Within LAK on r²SCAN geometries, an O atom (bonded to 1 In, 2 Ga and 1 Zn; 2.88 Å from the defect) at an O vacancy holding two H (charge +2; as one H on metal and a hydroxyl; the missing O was bonded to 3 In and 1 Zn; nearest metals In at 2.1 Å, In at 2.1 Å, In at 2.6 Å, Zn at 2.7 Å and Ga at 3.2 Å) in InGaZnO4 quenched into the amorphous state at 3 K ps⁻¹ (remark: such values missed their lab check; a learned potential made the glass) is found to have a ¹⁷O C_Q of -1.95 MHz.
the reaction Ru(CH2CHCH2)2(cod)* + O* → Ru(cyclo[CCH2CH2CHCHCH2CH2CH])(CH2CHCH2)2* + OH* on Ru(0001) (cod: 1,5-cyclooctadiene) was studied in RPBE//rev-vdW-DF2 (remark: this method puts whole depositions too far uphill), where its ΔEr (each adsorbed species calculated separately) equals -0.22 eV.
A Ga atom (bonded to 6 O at 1.87 to 2.13 Å) in a-In-Ga-O (cation ratio In:Ga = 1:2) (quenched, defect-free, sample ID 2) was studied in HSE06 on r²SCAN geometries (remark: such values missed their lab check; a learned potential made the glass), where its ⁷¹Ga quadrupolar coupling constant C_Q equals -25.6 MHz.
Within rev-vdW-DF2, Rh(cyclo[CCHCHCHCH])(CH2CHCHCH2) on Rh(111) (remark: this method missed its lab check) is found to have an energy of formation from Rh(s), CH4(g) and H2(g) of 7.72 eV.